Calculated properties

At the LDA level, trigonal Ti3CrFe4S8 (P-3m1) (remark: doubtful: it includes the strain energy of another functional's geometry) shows a mixing energy relative to TiFeS2 and CrFeS2 in the P-3m1 structure of 0.828 meV/atom.
At the LDA level, trigonal TiCr3Fe4S8 (P-3m1) (remark: not the ground state; doubtful: it includes the strain energy of another functional's geometry) shows a mixing energy relative to TiFeS2 and CrFeS2 in the P-3m1 structure of 1.917 meV/atom.